With PET-OMAD-S (machine-learned potential), we obtain for PdIn2 (Fm-3m) a v_L (polycrystal) of 3.539 km s⁻¹, a v_t (polycrystal) of 1.526 km s⁻¹ and a Debye temperature from elastic wave velocities of 184.8 K.
Calculations on HfAu (P4/nmm) with r2SCAN meta-GGA yield a lowest optical-branch frequency at the BZ center (negative for an imaginary mode) of 94.30 1/cm.